{"formula": "Ni3Fe3Mn2", "sg": "P4mm", "case": "neutral Mn-site vacancy (VMn) (next to 4 Fe and 8 Ni), 32-atom cell, chemical potentials of the pure elements", "xc": "r²SCAN+rVV10", "remark": "doubtful: it includes the strain energy of another functional's geometry", "defect formation energy [eV]": 2.8}
{"formula": "CsTe4", "sg": "P2_1/c", "case": "neutral native Te interstitial (Te_i), cesium-rich, 40 atoms/cell", "xc": "rev-vdW-DF2", "remark": "doubtful: it includes the strain energy of another functional's geometry", "defect formation energy [eV]": 1.4}
{"formula": "Hf6N5", "sg": "C2/m", "case": "neutral H interstitial (H_i), nitrogen-rich, 33 atoms/cell", "xc": "DFT (PBEsol)", "defect formation energy [eV]": -0.4}
{"formula": "Co4FeHf", "sg": "F-43m", "case": "neutral H interstitial (H_i), 24-atom cell, chemical potentials of the pure elements", "xc": "DFT-LDA", "remark": "doubtful: it includes the strain energy of another functional's geometry", "defect formation energy [eV]": -0.4}